Computed values

When a Mo atom (in Cl2Mo; bonded to 2 Cl, and to 4 Cu of the surface) of the adsorbed product of the step MoCl3* → MoCl2* + Cl* (earlier: MoCl5 dissociates at its bond to Cl, then the fragment gives Cl to the face) on pristine Cu(111) (coverage 1.14 per nm²) is calculated with RPBE ΔSCF on r2SCAN+rVV10 geometries (remark: not checked against measurements; the product may have lower forms; about the mean of a spin-split line; less sure for a transition metal in a compound), the core-level Mo 3d5/2 binding-energy shift (relative to Mo bonded to 6 C in gaseous hexacarbonylmolybdenum, after adding the adsorbate-free surface's work function) is -2.51 eV.